Simulation summary

- NbW2MoS8 in Pmm2, neutral Nb interstitial, 24-atom cell, from the pure elements: MS-B86bl (remark: doubtful: it includes the strain energy of another functional's geometry) defect formation energy 0.46 eV
- orthorhombic Pb5SSe2Te2(100) surface in Imm2, 8.8 Å thick film: SG4 (remark: doubtful: it includes the strain energy of another functional's geometry) surface energy 0.31 J/m²
- monoclinic HfTaNb2S8 in C2/m, 2D sheet, number of layers: 2: MS0 work function 5.61 eV
- orthorhombic ZrTa2C(100) surface in Cmmm, 4.8 Å thick film: DFT (PBEsol) work function 4.36 eV
- monoclinic Ba5Bi2O2 in C2/m: DFT (PBEsol) calculated band gap 0.88 eV
- trigonal Cd2Zn2SSe3 in P3m1: DFT-LDA calculated widest gap near the Fermi level 0.612 eV, calculated gap between filled and empty levels 0.612 eV
- Ag6ZnO8 in Fm-3m: GAM volume 16.9 Å³ per atom
- tetragonal RbSrCl3 in P4/mbm: PBEsol+D3(BJ) calculated band gap 4.95 eV